First-principles data

the 180° domain wall on (11-20) in wurtzite BeO, the armchair inversion boundary, at +4% biaxial strain across the polar axis by r2SCAN+rVV10 -> average bond length of Be in the domain interior 1.679 Å, ⟨d(Be)⟩ at the DW 1.674 Å, mean bond length of Be at the moving wall's transition state 1.683 Å